Task: estimate the r2SCAN result for Ni at the (10-12)[1-210] symmetric tilt grain boundary in hcp Ru (one solute atom per 0.69 nm²) (remark: this method missed its lab check).
Answer: min E_seg vs. substitutional solute in bulk Ru (E_seg < 0: segregation favored) -0.56 eV

Task: estimate the scalar-relativistic CCSD(T) result for a pair of neutral B and I atoms in vacuum (classical trajectories on the repulsive branch of the lowest potential curve found, at the stated c.m. energy) (remark: not checked against measurements).
Answer: diffusion cross-section Q⁽¹⁾ at E = 100 eV 2.96 Å², diffusion cross-section Q⁽¹⁾ at E = 300 eV 1.60 Å², diffusion cross-section Q⁽¹⁾ at E = 1000 eV 0.726 Å² and diffusion cross-section Q⁽¹⁾ at E = 3000 eV 0.303 Å²

Q: What does B2GP-PLYP-D3(BJ)//ωB97X-D3(BJ) give for gaseous SBr (name: sulfur monobromide) (remark: not checked against measurements)?
A: The ionisation energy (vertical) is 9.37 eV, the electron affinity (vertical) is 2.31 eV, the electron affinity (adiabatic) is 2.45 eV and the E(neutral) − E(anion) at the anion's equilibrium geometry is 2.53 eV.

Q: What does r²SCAN + T-matrix and Boltzmann transport give for Au on Si's site in 4H-SiC in P63mc (4H polytype, hexagonal (h) Si site, neutral, 3 unpaired electrons, 1e20 defects/cm³) (remark: this method missed its lab check; leaves out scattering by the defect's spin or reorientation)?
A: The average rate of phonon scattering by defects at 2 THz is 10 ns⁻¹, the average rate of phonon scattering by defects at 3 THz is 1200 ns⁻¹, the average rate of phonon scattering by defects at 4 THz is 75 ns⁻¹, the average rate of phonon scattering by defects at 6 THz is 40 ns⁻¹, the average rate of phonon scattering by defects at 8 THz is 64 ns⁻¹ and the average rate of phonon scattering by defects at 12 THz is 97 ns⁻¹.

Q: What does HSE06 on r²SCAN geometries give for an O atom (bonded to 2 In, 1 Ga and 1 Zn; 2.92 Å from the defect) at an O vacancy holding one H (charge -1; as H on metal; the missing O was bonded to 1 In, 1 Ga and 1 Zn; nearest metals Zn at 2.0 Å, In at 2.1 Å, Ga at 2.2 Å, Ga at 2.6 Å and Ga at 2.9 Å) in amorphous InGaZnO₄ (remark: such values missed their lab check; a learned potential made the glass; it may ionize in a larger cell; metals trap two of the electrons, and in HSE06 such forms are almost never as stable as charge +1)?
A: The electric quadrupole coupling constant C_Q of the O-17 nucleus is -1.67 MHz.

Task: estimate the RPBE ΔSCF on r²SCAN+rVV10 geometries result for a C atom (in CO; bonded to O, and to Ir of the surface) of reacted COS (split into CO (on Ir) and S (on Ir)) on bare (111)-oriented iridium surface (θ = 0.98 nm⁻²) (remark: not checked against measurements; other products may be lower).
Answer: XPS chemical shift of C 1s vs. C bonded to O and S in the free COS molecule, corrected by adding the adsorbate-free surface's work function -3.73 eV

Q: What does PBEsol give for tetragonal (P42/nmc) Hf₀.₅Zr₀.₅O₂:Sr with Sr at a cation-site fraction of 6.25% and compensating V_O at an O-site fraction of 3.12% (-2% biaxial strain relative to the polar phase's (001) plane, lowest-energy orientation for this phase, one Hf₁₅Zr₁₅Sr₂O₆₂ SQS cell) (remark: not checked against measurements; the tetragonal cell is distorted, and is tetragonal only on average)?
A: The mean electronic dielectric constant is 5.22.

Task: estimate the r2SCAN result for an O atom (bonded to 2 In and 2 Zn; 3.71 Å from the defect) at interstitial H (charge +1; as a hydroxyl; nearest metals Zn at 2.3 Å, In at 2.4 Å, In at 2.5 Å, Zn at 2.6 Å and In at 3.0 Å) in amorphous In-Ga-Zn oxide (In:Ga:Zn = 5:1:6) (remark: not checked against measurements; a learned potential made the glass; without the cell's charged background, about 0.2 eV higher per unit of positive charge; with the core hole its sign may differ).
Answer: O 1s XPS binding energy shift (initial-state approximation) referenced to the mean of all O sites in the defect-free film 0.26 eV and initial-state O 1s core-level shift (CLS) from the same atom's binding energy in the pristine structure 0.25 eV

Task: estimate the HSE06 result for Cu replacing Si (CuSi) in α-quartz SiO₂ in P3₂21 (charge state -2, total spin 1/2, approximate point group C2).
Answer: net unpaired spin on all copper atoms combined 0.82 electrons, net unpaired spin on all oxygen atoms combined 0.17 electrons and net unpaired spin on all silicon atoms combined 0.01 electrons

Q: What does rev-vdW-DF2 give for NH₃* → NH₂* + H* on Ni/Si-terminated NiSi(111) (remark: this method missed its lab check)?
A: The activation energy (Ea) relative to the adsorbed reactant state is 0.72 eV and the energy of the activated complex relative to the reactant in the gas phase is -0.45 eV.

Task: estimate the harmonic transition-state theory on r²SCAN+rVV10//rev-vdW-DF2 result for the decomposition of adsorbed Al(CH₃CH(CH₂)CH₃)F₂ to adsorbed AlF₂ and CH₃CH(CH₂)CH₃ on aluminum-terminated Al₃Ti(110) (remark: the same calculation in rev-vdW-DF2 missed its lab check on barriers; an earlier saddle may be higher; no saddle was found on the path).
Answer: log10 of the forward rate coefficient in s⁻¹ at 200 °C 7.1, log10 of the forward rate coefficient in s⁻¹ at 300 °C 8.3, log10 of the forward rate coefficient in s⁻¹ at 400 °C 9.2, log10 of the site-normalized backward rate constant in s⁻¹ at unit coverages, 300 °C 13.1 and reactive sticking coefficient at 300 °C (log10) 0.0

Task: estimate the PBEsol on r²SCAN+rVV10 geometries result for a c-ZrO₂ (100) slab in vacuum (Fm-3m, 8 cation layers) (clean slab with symmetry constraints) (remark: not checked against measurements).
Answer: bulk energy difference ΔE, parent phase minus monoclinic (P21/c) phase 143.3 meV per cation

Q: What does PBEsol (partly with r²SCAN force constants) + T-matrix and Boltzmann transport give for O on P's site in zinc-blende AlP in F-43m (charge -1, O relaxed off the site, no free-carrier scattering, 1e20 defects/cm³) (remark: the same calculation in r2SCAN missed its lab check on dopants that give free carriers)?
A: The κ_lat at 300 K with the defects modeled as pure mass disorder is 76.6 W/m·K.

Q: What does LAK on r²SCAN geometries give for an O atom (bonded to 2 Ga; to 3 Ga without the defect; 3.17 Å from the defect) at an O vacancy (charge 0; the missing O was bonded to 3 Ga; nearest metals Ga at 1.3 Å, Ga at 1.7 Å, Ga at 3.0 Å, Ga at 3.2 Å and Ga at 3.3 Å) in amorphous Ga₂O₃ (remark: such values missed their lab check; a learned potential made the glass; includes a lasting rearrangement of the glass)?
A: The electric quadrupole coupling constant C_Q of the O-17 nucleus is -4.67 MHz.

Task: estimate the PBEsol ΔSCF on HSE06 geometries result for an O atom (bonded to 3 Al at 1.86 to 1.91 Å; 2.4 Å from the defect's centre; 1.3 Å into the amorphous Al2O3 from the interface at the N face (000-1) of Al0.25Ga0.75N) at an O vacancy (charge +2; 3.2 Å into the amorphous Al2O3 from the interface at the N face (000-1) of Al0.25Ga0.75N) in a stack of Al₂O₃-on-Al₀.₂₅Ga₀.₇₅N heterostructure with (0001) substrate orientation (remark: atoms' shifts narrowly missed their lab check; one small model of the interface; the glass has partly ordered; includes a wider rearrangement of the stack; atoms move off their sites; not converged with the cell's size).
Answer: O 1s chemical shift from the average binding energy in the bulk-like region of the amorphous Al₂O₃ in the absence of the defect 0.95 eV and O 1s ΔBE (initial-state part, ref. mean BE inside a-Al₂O₃ without the defect) 1.27 eV

Q: What does harmonic transition-state theory on r²SCAN+rVV10//rev-vdW-DF2 give for MoOI₂(ads) → MoOI(ads) + I(ads) on Mo(110) at an O precoverage of 10.7 nm⁻² (A = 1.12 nm²) (remark: the same calculation in rev-vdW-DF2 missed its lab check on clean surfaces' barriers; the layer rearranges into a higher form than its reference, and a lower one may exist; an adsorbed state may be short-lived; the layer has a lower arrangement that the search missed; the barrier may be too high, as the path starts above the reactants' lowest state; no saddle, and the path may rise further)?
A: The log10 of the forward rate coefficient in s⁻¹ at 200 °C is -9.4, the log10 of the forward rate coefficient in s⁻¹ at 300 °C is -5.6 and the log10 of the forward rate coefficient in s⁻¹ at 400 °C is -3.0.

Q: What does HSE06 on r²SCAN geometries give for an In atom (bonded to 6 O at 2.12 to 2.28 Å) in amorphous indium gallium zinc oxide with an atomic ratio of In:Ga:Zn = 2:1:3 (melt-quench model no. 1, without defects) (remark: such values missed their lab check, which had only other elements; a learned potential made the glass)?
A: The quadrupole coupling constant C_Q of ¹¹⁵In is -203 MHz.

Q: What does rev-vdW-DF2 on r²SCAN+rVV10 geometries give for one Ne atom in phosphosilicate glass with one P to eight Si (modelled as Si32P4O74) (at one cell's bottleneck, in a ring of 9 Si, 1 P and 10 O atoms, centred 2.15 Å from the nearest atom of the undisturbed glass, closest contact Ne to O 2.46 Å) (remark: not checked against measurements; the glass is a bond-switching model)?
A: The Ea for permeation (highest transition state on the easiest route through the glass vs. the free gas) is 0.45 eV and the energy barrier for diffusion along the easiest path through the glass (highest point minus lowest-energy site) is 0.53 eV.

Q: What does ωB97M-V//r²SCAN+rVV10 give for NF3 adsorbed on β-Si3N4(0001) with 6.0 OH and 6.0 NH per nm² (coverage 0.67 per nm², intact) (remark: not checked against measurements; the surface is metastable, as it has a lower form)?
A: The adsorbate binding energy Eb (more negative = stronger binding) is -0.28 eV.

Q: What does CCSD(T)//PBE0-D3(BJ) give for the gas-phase reaction Al(CH3CH(CH2)CH3)2(Me-amd) → Al(CH3NC(CH2)NCH3)(CH3CH(CH2)CH3) + CH3CH(CH3)CH3 (Me-amd: N,N'-dimethylacetamidinate) (remark: not checked against measurements)?
A: The ΔHr(T = 298 K) is 129.4 kJ/mol.

Task: estimate the PBE0-D3(BJ) result for gaseous Mn(guan)2 (guan: N,N'-diisopropyl-2-dimethylamidoguanidinato).
Answer: d_min(Mn-N), central atom to ligand 2.108 Å, longest Mn-N bond length, centre to ligand 2.111 Å, intrinsic atomic orbital partial charge on the central manganese 1.29 e and QTAIM atomic charge q(Mn) at the central atom 1.39 e

Q: What does optB88-vdW//rev-vdW-DF2 give for CH₃I(a) → CH₃(a) + I(a) on the Si-terminated (112) face of the tetragonal polymorph of WSi₂ (remark: the same calculation in rev-vdW-DF2 missed its lab check)?
A: The activation energy (Ea) relative to the adsorbed reactant state is 0.38 eV and the energy of the activated complex relative to the reactant in the gas phase is -0.19 eV.

Task: estimate the HSE06 ΔSCF result for an O atom (bonded to 1 Si at 1.67 Å, 1 Hf at 2.01 Å and 1 Zr at 2.36 Å; at the SiO2/Hf0.5Zr0.5O2 interface nearest the channel's upper face) in a stack of Si(001)/SiO₂/Hf₀.₅Zr₀.₅O₂ stack (remark: atoms' shifts narrowly missed their lab check; one small model of the interface).
Answer: O 1s BE shift (vs. mean line inside the a-SiO₂ on top of the channel) -0.30 eV

Q: What does r2SCAN give for CoSi₂ in Fm-3m (fluorite structure, uniaxial tension along [111], all other stress components relaxed) (remark: the structure may change to another form before the highest stress; past the first instability in r2SCAN)?
A: The ε_trans along [1-10] at ε_axial = +25% is -5.4 %, the ε_trans along [1-10] at ε_axial = +27.5% is -5.8 %, the ε_trans along [1-10] at ε_axial = +30% is -6.2 %, the ε_trans along [1-10] at ε_axial = +32.5% is -6.6 %, the ε_trans along [1-10] at ε_axial = +35% is -7.1 % and the ε_trans along [1-10] at ε_axial = +37.5% is -7.9 %.

Q: What does r2SCAN give for an O atom (bonded to 1 In and 3 Zn at 1.91 to 2.24 Å) in amorphous In-Zn-O with In:Zn = 1:3 (melt-quench model no. 3, without defects) (remark: such values missed their lab check; a learned potential made the glass)?
A: The electric quadrupole coupling constant C_Q of the O-17 nucleus is 2.12 MHz and the quadrupolar asymmetry is 0.63.

Q: What does r2SCAN give for an O atom (bonded to 2 In and 1 Ga; 3.41 Å from the defect) at interstitial H (charge +1; as a hydroxyl; nearest metals Zn at 2.2 Å, Ga at 2.4 Å, In at 2.5 Å, In at 2.8 Å and In at 2.9 Å) in amorphous In-Ga-Zn oxide (In:Ga:Zn = 5:1:3) (remark: not checked against measurements; a learned potential made the glass; without the cell's charged background, about 0.2 eV higher per unit of positive charge; with the core hole its sign may differ)?
A: The O 1s XPS binding energy shift (initial-state approximation) referenced to the mean of all O sites in the defect-free film is 0.07 eV and the initial-state O 1s core-level shift (CLS) from the same atom's binding energy in the pristine structure is 0.09 eV.

Q: What does r²SCAN-D4//ωB97X-D3(BJ) give for the gas-phase ion-pair formation e⁻ + WCp(CO)(NO) → WCp(CO)⁺ + NO⁻ + e⁻ (remark: not checked against measurements; a ground state's spin is unsure)?
A: The Eth (thermochemical, 0 K) is 10.57 eV.

Q: What does HSE06-D3(BJ)//r²SCAN+rVV10 give for the reaction LaH2* + F* + H2(g) → LaH3* + HF(g) at a top La atom (originally bonded to 9 F) on (0001) surface of LaF₃ (cell area 1.33 nm²) (remark: not checked against measurements)?
A: The ΔE_rxn for the ligand-uptake step is 2.11 eV.

Task: estimate the optB88-vdW//rev-vdW-DF2 result for SiF₃(ads) → SiF₂(ads) + F(ads) on C54-TiSi₂(131) (Si/Ti termination, a < b < c) (remark: not checked against measurements).
Answer: reaction energy for separately adsorbed reactants and products -0.46 eV

Task: estimate the HSE06 ΔSCF on r²SCAN geometries result for an In atom (with a share of the trapped electrons; neighbours O at 2.16, 2.16 and 2.18 Å; nearest metal Zn at 2.70 Å; 1.69 Å from the defect) at an O vacancy (charge 0; the missing O was bonded to 2 In and 2 Zn; nearest metals In at 1.7 Å, Zn at 2.2 Å, In at 2.4 Å, Zn at 2.6 Å and Zn at 3.3 Å) in amorphous In-Zn oxide (In:Zn = 2:1) (remark: not checked against measurements; a learned potential made the glass).
Answer: XPS chemical shift ΔEb of the In 3d level relative to its mean in the defect-free film -0.11 eV

Q: What does r²SCAN-D4//ωB97X-D3(BJ) give for the gas-phase ion-pair formation e⁻ + YCl2(SMe) → YCl(SMe)⁺ + Cl⁻ + e⁻ (remark: not checked against measurements)?
A: The Eth (thermochemical, 0 K) is 7.84 eV.

Q: What does transition-state theory on optB88-vdW//r²SCAN+rVV10 give for the reaction [C2H6N]* + HfI4 → I* + [C2H6N]HfI3 at a full inhibitor layer of bis(dimethylamino)dimethylsilane (bound by SiMe2(NMe2)2 → SiC4H12N* + C2H6N*; 1.3 per nm²) on bare W(110) (1.48 nm² cell, gas at 10 Pa) (remark: not checked against measurements; an unconfirmed saddle; with estimated vibrations)?
A: The Arrhenius Ea of the reaction from the adsorbed state at 250 °C is 0.83 eV, the log10 of the rate constant from the adsorbed state in s⁻¹ at 250 °C is 5.0, the decadic logarithm of the reverse reaction rate constant, k in s⁻¹, at 250 °C is -2.4 and the log10 of the reactive sticking coefficient at 250 °C is -7.3.